Computed values

## lead beryllium sulfide PbBeS₂ [P6̄m2, no. 187]
r2SCAN+rVV10 results
remark: doubtful
conduction-band effective mass: 1.36 m0

## strontium lead fluoride SrPbF₄ [R3̄m, no. 166], -2% biaxial strain parallel to (0001)
HSE06@PBE results
calculated band gap: 5.86 eV

## InNbC2 [P63mc]
vdW-DF-C09 results
remark: doubtful
conduction-band effective mass: 0.62 m0

## indium(II) selenide [I4/mcm, no. 140], uniaxial strain ∥ [001]: -3%
MACE-MPA-0 (machine-learned potential) results
average volume per atom: 29.0 Å³ per atom